Computed values

Formula; Symmetry; Case; Theory; Remark; Result
NaBaHgBi; F-43m; (110) surface, 5.7 Å film; r²SCAN+SOC; -; E_vac − E_VBM 3.10 eV
Pd3Ni3AgAu2In6; R3; -; PBEsol; -; E_f -0.27 eV per atom
Al2NbO8Ta; Cm, no. 8; P on the O site (site 6 of 8), 6.25% P-doped; PBEsol; -; "calculated width of the largest electronic gap close to EF 1.532 eV; calculated HOMO-LUMO gap 0.410 eV"
Ti5In3; P63/mcm; neutral N interstitial, 32-atom cell; r2SCAN; -; DOS near EF (about ±0.4 eV) 1.036 states/eV per atom
As3Cd3Pb2Sb3Sn; Cm, no. 8; -; PET-OMat-S (machine-learned potential); -; E_f 0.01 eV per atom
Ag2NbPd9; P4/mmm, no. 123; Li on the Ag site, 1 of 4 replaced; r2SCAN; -; "unit-cell parameter a 3.943 Å; c-axis lattice parameter 11.79 Å; mean distance between the dopant and its 12 nearest neighbours 2.784 Å; ΔV/V (per-atom volumes) -0.999 %"
CaPbHf2O6; Imm2; neutral O vacancy (site 1 of 3), 40-atom cell, from the pure elements; OFR2; doubtful: it includes the strain energy of another functional's geometry; ΔEf 6.13 eV
Mo3Cr4; I4/mmm; (110) surface, 10.5 Å film; PBEsol; -; DOS near EF (about ±0.2 eV) 0.888 states/eV per atom
LuBiO4; C2/c; (010) surface, 10.9 Å film; HSEsol+SOC; -; E_vac − E_VBM 8.31 eV
In2Te5; C2/m; sheet, 2 layers; HISS; -; E_vac − E_VBM 5.53 eV
Hg4PbSe5; Imm2, no. 44; (100) surface plane, film thickness 4.4 Å; PBEsol; -; E_vac − E_VBM 5.61 eV
SbScSe3; R3m, no. 160; -; rev-vdW-DF2; doubtful; electron effective mass m* 0.76 m0
Al4Ni; I4/mmm, no. 139; -; HISS; -; DOS near EF (about ±0.2 eV) 0.270 states/eV per atom
Mo5V4; C2/m, no. 12; -; SevenNet-l3i5 (machine-learned potential); -; volume per atom 14.7 A^3/atom
Pb5SSeTe3; Imm2, no. 44; -; GFN1-xTB (tight binding); -; ω_max(Γ) of the simulation cell 254.4 cm^-1
C2InSiZr4; P-6m2, no. 187; -; OFR2; doubtful: it includes the strain energy of another functional's geometry; E_f -0.85 eV per atom